formula & case & functional & remark & quadrupole coupling C_Q of ¹¹⁵In [MHz] \\
\hline
amorphous InGaZnO4 (cooled at 270 K/ps) & In atom (bonded to 6 O; 2.75 Å from the defect) at interstitial H (charge -1; as a hydroxyl; nearest metals Ga at 2.5 Å, Zn at 2.6 Å, Zn at 2.7 Å, In at 2.7 Å and Zn at 2.8 Å) & HSE06 on r²SCAN geometries & such values missed their lab check, which had only other elements; a learned potential made the glass; it may ionize in a larger cell; metals trap two of the electrons, and in HSE06 such forms are almost never as stable as charge +1; includes a lasting rearrangement of the glass & 212 \\
In-Ga-Zn oxide (amorphous, 5:1:3 metal atomic ratio) & In atom (bonded to 6 O; 2.64 Å from the defect) at interstitial H (charge +1; as a hydroxyl; nearest metals Zn at 2.4 Å, In at 2.6 Å, Ga at 2.6 Å, In at 2.8 Å and In at 3.1 Å) & HSE06 on r²SCAN geometries & such values missed their lab check, which had only other elements; a learned potential made the glass & 182 \\